First-principles data

When Ag₂CaBaAsP (C2/m) is calculated with r²SCAN+D3(BJ)-ATM+SOC (remark: doubtful: it includes the strain energy of another functional's geometry), the mixing enthalpy with respect to P3̄m1 BaCaAg₂As₂ and P3̄m1 BaCaAg₂P₂ is 1.442 meV atom⁻¹.
When Ba2Ca2Ag4As3P (Cm) is calculated with HSE06 (remark: doubtful: it includes the strain energy of another functional's geometry), the mixing enthalpy with respect to P3̄m1 BaCaAg₂As₂ and P3̄m1 BaCaAg₂P₂ is 2.185 meV atom⁻¹.